Crystal & System & Theory & Remark & Surface density of contacts between the film's Zr and the electrode's Ir [per nm²] & Shortest Zr(film)–Ir(electrode) distance [Å] & Mean separation of film Zr and electrode Ir atoms in contact across the interface [Å] & Surface density of contacts between the film's Hf and the electrode's Ir [per nm²] & Shortest Hf(film)–Ir(electrode) distance [Å] & Mean separation of film Hf and electrode Ir atoms in contact across the interface [Å] \\
\hline
Pca2_1 Hf$_{0.5}$Zr$_{0.5}$O$_2$(111) ferroelectric capacitor with Ir(111) electrodes under short-circuit boundary conditions & 6 cation planes thick, ordered alloy, fcc Ir strained to fit the film, abrupt single-domain model, polarization counted from cubic fluorite, with 1/2 F added for each outermost cation at its top interface, polarized toward the top interface, at the interface that the polarization points toward & r2SCAN+rVV10 & not checked against measurements; the film reconstructed here & 15.5 & 2.93 & 3.44 & 11.0 & 3.15 & 3.45 \\